Calculated properties

HgNO3 (space group P21) / HSE06+D3 / net magnetic moment μ 0.00 Bohr magnetons per atom
chalcopyrite AgInTe2 / r2SCAN+rVV10 / lattice thermal conductivity κ_a at room temperature from r2SCAN BTE calculations 1.51 W/(m·K) / κ_lat,b (300 K, BTE, r2SCAN) 1.51 W/(m·K) / lattice contribution to the c-axis thermal conductivity at room temperature from Boltzmann transport theory at the r2SCAN level 1.67 W/(m·K) / thermal-conductivity-weighted median phonon mean free path at room temperature from r2SCAN BTE calculations 85.4 nm / isotopically pure average lattice thermal conductivity at room temperature (r2SCAN, BTE) 1.57 W/(m·K) / 4-phonon to total scattering rate ratio for heat-carrying modes (phonon BTE, r2SCAN, 300 K) 35.0 %; vs experiment: thermal conductivity = 1.55 W/(m K) (chalcopyrite)
GaAsO4 (space group C2221) / r2SCANh, of the electrons alone, at long wavelengths / birefringence δ 0.004 / refractive index n 1.624
Mg4CdSe5 (space group P3m1), temperature: 900, carriers: electrons, doping: 19 / r2SCAN's bands with HSE06's correction to the gap (with spin-orbit coupling) / computed band gap with SOC 2.47 eV
Ge5Te6 (space group R-3m) / r²SCAN / E_f -0.02 eV/atom
ordered Mg0.5Zn0.5Te0.5Se0.5 (space group R3m) / r2SCAN's bands fitted to HSE06's (with spin-orbit coupling) / energy gap E_g of the band structure used, at the HSE06+SOC level 2.25 eV
Mg3Ni3MnO8 (space group R-3m) / r2SCAN+U / bulk modulus B 167 GPa
Sc8RuAg2(201) surface (space group C2/m) / r²SCAN / γ_surf 1.38 J/m²
NaNdBr4 (space group P2/c) / G0W0@r2SCAN (remark: 4f levels left out) / computed G0W0 direct quasiparticle gap 6.72 eV
Ti6TaRh5 (space group Immm) / r²SCAN / E_f -0.70 eV/atom
TmPtAs (space group P63/mmc) / r²SCAN / E_f -1.35 eV/atom
zinc blende ZnSe (space group F-43m) / r²SCAN / bulk modulus B 65 GPa; vs experiment: bulk modulus = 62.5 GPa